Na<sub>4</sub>Ti<sub>3</sub>OsO<sub>12</sub> (No. 14) / r2SCAN, of the electrons alone, at long wavelengths / n 3.145 / double refraction 0.070
Sc<sub>2</sub>NbVN<sub>4</sub> (No. 187) / r2SCAN+rVV10 / mass per unit volume 5.89 g/cm³ / formation energy with respect to competing phases 47 meV/atom / atomization energy per atom 6.77 eV/atom
MgPd2Cd2 (I4/mmm), wavelength: 633, thickness: 10 / PBEsol, from the optical spectrum / plasma frequency of the conduction electrons 7.01 eV
ZrIBr (Pnma) / r2SCAN+rVV10 / computed band gap 0.52 eV
Cs<sub>3</sub>MgI<sub>4</sub>Br (No. 140) / r2SCAN+rVV10 / computed E<sub>g</sub> (direct) 4.44 eV
LiGa<sub>2</sub> (No. 191) / DFT-PBE / magnetic moment 0.00 μ_B/atom
LiBF4 (Cc) / r2SCAN+rVV10 / lowest optical phonon frequency at Γ 9 cm-1 / highest optical phonon frequency for q → 0 including the nonanalytic term 1159 cm-1
ScPt (No. 63) / DFT-r2SCAN / spectral width of the hyperbolic region 0.00 eV / CIELAB chroma C*<sub>ab</sub> 2 / lightness L* 77 / color coordinate a* 2 / CIELAB b* 0.00 / lowest principal plasma energy 3.58 eV
CsPbBO3 (P213) / a calculation of effective masses (r2SCAN on HSE06's structure, without spin-orbit coupling) / average hole effective mass 3.30 m0 / electron DOS mass 3.50 m0 / electron effective mass in the lightest direction 1.35 m0 / largest principal value of the conduction-band effective mass tensor 1.35 m0 / splitting between the lowest and next conduction bands at the conduction band minimum 0.00 eV / valence-band DOS effective mass 11.39 m0
ThUB<sub>24</sub> (No. 123) / time-dependent r2SCAN / main EELS peak energy (TDDFT) 23.9 eV
Cs2CrCl6 (I4/mmm) / r2SCAN+rVV10 (remark: the magnetic order is undecided) / maximum local magnetic moment 1.96 μ_B / saturation magnetic polarisation J<sub>s</sub> 0.00 T / FM stabilisation energy against the most favourable competing order -1 meV per magnetic atom
ThPt<sub>2</sub> (No. 139) / DFT-r2SCAN / cell volume per atom 21.1 Å^3/atom
CsNO<sub>2</sub> (No. 38) / DD-r2SCANH with spin-orbit coupling / computed band gap 6.87 eV
AgI<sub>3</sub>O<sub>8</sub> (No. 82) / r2SCAN+rVV10 / highest value of the Brillouin figure n⁷p²/(ρv) 1533.4 10⁻⁹ m² s/kg / pressure derivative of the average refractive index (dn/dP) 46.40 10⁻³ per GPa / largest stress-optical coefficient 24.4 per TPa / highest AO figure of merit for longitudinal acoustic waves 85.26 10⁻¹⁵ s³/kg
Y<sub>3</sub>P (No. 62) / DFT-r2SCAN / computed band gap 0.00 eV
TlCl (No. 63) / r2SCAN+rVV10 / mass per unit volume 6.78 g/cm³ / formation energy with respect to competing phases 14 meV/atom / atomization energy per atom 3.03 eV/atom; vs measured: TlCl (CsCl type (B2), Pm-3m): density = 7 g/cm³; TlCl (Pm-3m): cohesive energy = 508 kJ/mol (heats of formation)
ThCoSi (I41md), wavelength: 633, thickness: 10 / PBEsol, for the best-conducting or the mean polarisation (remark: above a zero of ε1 at 0.35 eV that is too damped to count) / lowest plasmon energy for the most conductive or the average polarisation 14.91 eV
HfBeZn (No. 187) / DFT-r2SCAN / computed band gap 0.00 eV
Na<sub>4</sub>BaAs<sub>2</sub> (No. 166) / r2SCAN with spin-orbit coupling / valence-band-edge spin splitting calculated with r²SCAN 0.000 meV / r2SCAN Rashba coefficient α<sub>R</sub> at the valence band maximum 0.00 eV Å / spin splitting at the bottom of the conduction band with the r2SCAN meta-GGA 0.000 meV / r2SCAN Rashba coefficient α<sub>R</sub> at the CBM 0.00 eV Å / r2SCAN VBM valley splitting 0.000 meV
Pt<sub>2</sub>B (No. 164) / r2SCAN+rVV10 / mass per unit volume 17.02 g/cm³ / formation energy with respect to competing phases 101 meV/atom / atomization energy per atom 6.35 eV/atom / DOS at E<sub>F</sub> 0.30 per eV per atom
Cs<sub>2</sub>CaSnO<sub>4</sub> (No. 36) / DFT-r2SCAN / computed band gap 3.15 eV
Pt<sub>3</sub>Ga<sub>7</sub> (No. 229) / PBEsol, Reuss's bound at 300 K / Reuss lower bound on the bulk modulus at T = 300 K from GGA-PBEsol 122.7 GPa
double perovskite Ba<sub>2</sub>LuTaO<sub>6</sub> / DFT-HSE06 / computed E<sub>g</sub> (direct) 5.05 eV
InSb2Se4Cl (C2/m) / r2SCAN+rVV10 / mass per unit volume 5.66 g/cm³ / formation energy with respect to competing phases 35 meV/atom / atomization energy per atom 3.08 eV/atom
ZnSe / a calculation of effective masses (r2SCAN on HSE06's structure, without spin-orbit coupling) / r²SCAN mean hole effective mass m<sub>h</sub>* 0.67 m0 / electron DOS mass 0.13 m0 / electron effective mass in the lightest direction 0.13 m0 / largest principal value of the conduction-band effective mass tensor 0.13 m0 / splitting between the lowest and next conduction bands at the conduction band minimum 4.54 eV / valence-band DOS effective mass 2.01 m0; vs measured: hole mass = 0.6 m_e (density-of-states), electron mass = 0.14 m_e (zincblende)
delafossite LuAgO2 (R-3m) / DFT-HSE06 / computed E<sub>g</sub> (direct) 4.37 eV
Zr<sub>3</sub>NbN<sub>4</sub> (No. 166) / DFT-r2SCAN / mass per unit volume 7.50 g/cm³ / DOS at E<sub>F</sub> 0.385 per eV per atom
LuSbTe (No. 129) / DFT-PBEsol / minimum eigenvalue of the electron-phonon resistivity tensor ρ<sub>e</sub>-ph at 300 K 14.37 micro-ohm cm / ratio of the largest to the smallest principal resistivity 10.11 / electron-phonon resistivity at 77 K in the Ziman approximation 3.89 micro-ohm cm / phonon-limited temperature coefficient of resistivity α (300 K) 0.349 % per K / τ<sub>Drude</sub>(300 K) 13.4 fs / plasma frequency (PBEsol) 4.22 eV
In4NbMoS4 (P-6m2) / vdW-DF3-opt2 / magnetic moment 0.00 μ_B/atom
Pd<sub>2</sub>B (No. 141) / DFT-PBEsol / ΔE<sub>f</sub> -0.14 eV/atom
Sc<sub>3</sub>BSb (No. 221) / DFT-r2SCAN / formation energy with respect to competing phases 59 meV/atom
Ba<sub>2</sub>ZnCl<sub>6</sub> (No. 225) / r2SCAN+rVV10 / cell volume per atom 24.6 Å^3/atom